[r²SCAN] Pt2ZrSi (space group No. 63): formation enthalpy = -1.14 eV atom⁻¹
[HSE] TlHgO2Cl (space group C2/m): volume = 19.5 A^3/atom
[r²SCAN] MnCuAs (space group No. 189): magnetic moment = 0.00 Bohr magnetons per atom
[r²SCAN] La3Re2N6 (space group No. 139): shear modulus = 103.1 GPa, tensile modulus = 265 GPa
[GGA-PBE] TaW2 (space group Cmcm): magnetic moment = 0.00 Bohr magnetons per atom
[r²SCAN] LuFe5Al7 (space group No. 44): site magnetic moment (max.) = 2.67 μ_B, spontaneous magnetization = 0.65 T, magnitude of the spin polarization at the Fermi level = 20 %, energy of the lowest non-ferromagnetic order relative to the ferromagnetic state = 18 meV per magnetic atom
[GGA-PBE] HfSn(PO4)2 (space group No. 5): magnetic moment = 0.00 Bohr magnetons per atom
[r²SCAN+U] Mg3NiO4 (space group No. 139): formation enthalpy = -2.61 eV atom⁻¹
[LDA] Cs2VO2(AsO4) (space group No. 26): volume = 17.7 A^3/atom
[r²SCAN] Zr2CN (space group No. 166): volume = 12.6 A^3/atom
[r²SCAN+U] LiFe2F6 (space group C2): D_calc = 3.91 g/cm3, ΔE vs. competing phases = 9 meV/atom
[HSE06+D3] Cr5Ga (space group No. 12): volume = 13.5 A^3/atom